Calculated properties

TASK run on C on Si's site near the interface of SiO2 on 4H-SiC(1-100), 0.3 Å into the 4H-SiC from interface 2, at a site bonded to 3 C + 1 O (remark: one site in one model; a metastable level in HSE06; the same calculation in HSE06 missed its lab check) finished: transition level above valence band of 4H-SiC (+1/0) = 0.00 eV, transition level above valence band of 4H-SiC (0/-1) = 2.95 eV